Calculated properties

| compound | system | functional | remark | result |
|---|---|---|---|---|
| H/Si(100)-(2×1) at one H per dimer atom | reaction SiCl4 → SiCl3* + Cl* (opening one of the surface's Si-Si bonds), at a gas pressure of 10 Pa, in a 1.18 nm² simulation cell | transition-state theory on HSE06-D3(BJ)//r2SCAN+rVV10 | r2SCAN+rVV10 missed its lab check on sticking probabilities; other bonds change too; with estimated vibrations | log10 of the net turnover frequency in s⁻¹ at 150 °C, neglecting competing reactions -19.8; log10 of the net turnover frequency in s⁻¹ at 250 °C, neglecting competing reactions -16.0; log10 of the net turnover frequency in s⁻¹ at 350 °C, neglecting competing reactions -13.3; log10 of the net turnover frequency in s⁻¹ at 450 °C, neglecting competing reactions -11.4 |
| HBr/Al3Sc(111) with mixed Al/Sc termination | - | r2SCAN+rVV10//rev-vdW-DF2 | the same calculation in rev-vdW-DF2 missed its lab check on binding energies; some starts fell apart, so it may be short-lived | harmonic-oscillator adsorption free energy at 10 Pa, 200 °C 0.58 eV; harmonic-oscillator adsorption free energy at 10 Pa, 300 °C 0.78 eV; harmonic-oscillator adsorption free energy at 10 Pa, 400 °C 0.98 eV |
| reaction IrH(PF3)4(g) + e⁻ → Ir(PF3)4⁺(g) + H⁻(g) + e⁻ | - | ωB97M-V//ωB97X-D3(BJ) | not checked against measurements | 0 K thermochemical threshold energy 9.85 eV |
| an O vacancy with added N near the interface of amorphous HfO2 on amorphous In3GaZn2O8 | 2.9 Å into the amorphous In3GaZn2O8 from interface 1 | TASK | one site in one model; one charge is only metastable; the glass itself may hold the carrier; includes a wider rearrangement of the stack; its depth differs with its charge; the same calculation in HSE06 missed its lab check | thermodynamic transition level ε(+4/+3) relative to the valence band maximum of amorphous In3GaZn2O8 -0.10 eV |